AuSbTe in C2/c, (110) surface, 8.4 Å film by r²SCAN -> γ_surf 0.18 J m-2
Ir4MgCd2Si in Amm2 by r²SCAN -> heat of formation -0.15 eV/atom
MoAl12 in Im-3 by vdW-DF2 -> electronic density of states near the Fermi level (within about 0.4 eV) 0.365 states/eV per atom
CuInGa3 in P2_1/m, (010) surface plane, 7.8 Å thick film by HSE06 -> work function φ 4.24 eV